DFT results

compound	symmetry	functional	result
V2RuGe	P2_1/m, No. 11	r2SCAN	absorptive part of the interband relative permittivity at 3 eV 23; absorptive part of the interband relative permittivity at 5 eV 12
Mg2Pd5P	Pbam, No. 55	r2SCAN	absorptive part of the interband relative permittivity at 3 eV 9.8; absorptive part of the interband relative permittivity at 5 eV 6.0
Sr3Rh2Ge7	Cmmm, No. 65	r2SCAN	absorptive part of the interband relative permittivity at 0.5 eV 79; absorptive part of the interband relative permittivity at 0.75 eV 45; absorptive part of the interband relative permittivity at 1 eV 37; absorptive part of the interband relative permittivity at 1.25 eV 31; absorptive part of the interband relative permittivity at 1.5 eV 24; absorptive part of the interband relative permittivity at 2 eV 13
Mg5Al	P1, No. 1	r2SCAN	absorptive part of the interband relative permittivity at 0.5 eV 153; absorptive part of the interband relative permittivity at 0.75 eV 154; absorptive part of the interband relative permittivity at 1 eV 67; absorptive part of the interband relative permittivity at 1.25 eV 39; absorptive part of the interband relative permittivity at 1.5 eV 25; absorptive part of the interband relative permittivity at 2 eV 11
Mg2Ag7Sn2Bi	Cmmm	r2SCAN	absorptive part of the interband relative permittivity at 3 eV 10; absorptive part of the interband relative permittivity at 5 eV 4.1
Y4TeS3	P6_3/mmc, No. 194	r2SCAN	absorptive part of the interband relative permittivity at 0.5 eV 107; absorptive part of the interband relative permittivity at 0.75 eV 48; absorptive part of the interband relative permittivity at 1 eV 25; absorptive part of the interband relative permittivity at 1.25 eV 19; absorptive part of the interband relative permittivity at 1.5 eV 22; absorptive part of the interband relative permittivity at 2 eV 5.7
Sr3InGaSi2	Imm2, No. 44	r2SCAN	absorptive part of the interband relative permittivity at 3 eV 13; absorptive part of the interband relative permittivity at 5 eV 6.2
MnNiSi	P-62m, No. 189	r2SCAN	absorptive part of the interband relative permittivity at 3 eV 15; absorptive part of the interband relative permittivity at 5 eV 7.8
PtAg2Au5	Pbam	r2SCAN	absorptive part of the interband relative permittivity at 3 eV 8.5; absorptive part of the interband relative permittivity at 5 eV 4.7
Ca2Pt4Al3Sn	P-4m2, No. 115	r2SCAN	absorptive part of the interband relative permittivity at 0.5 eV 96; absorptive part of the interband relative permittivity at 0.75 eV 49; absorptive part of the interband relative permittivity at 1 eV 35; absorptive part of the interband relative permittivity at 1.25 eV 32; absorptive part of the interband relative permittivity at 1.5 eV 20; absorptive part of the interband relative permittivity at 2 eV 13
CuAuSi2	P2/m	r2SCAN	absorptive part of the interband relative permittivity at 0.5 eV 8.5; absorptive part of the interband relative permittivity at 0.75 eV 12; absorptive part of the interband relative permittivity at 1 eV 17; absorptive part of the interband relative permittivity at 1.25 eV 21; absorptive part of the interband relative permittivity at 1.5 eV 18; absorptive part of the interband relative permittivity at 2 eV 15
Zr3Pt2AuZn3	P-62m, No. 189	r2SCAN	absorptive part of the interband relative permittivity at 0.5 eV 85; absorptive part of the interband relative permittivity at 0.75 eV 39; absorptive part of the interband relative permittivity at 1 eV 24; absorptive part of the interband relative permittivity at 1.25 eV 19; absorptive part of the interband relative permittivity at 1.5 eV 23; absorptive part of the interband relative permittivity at 2 eV 31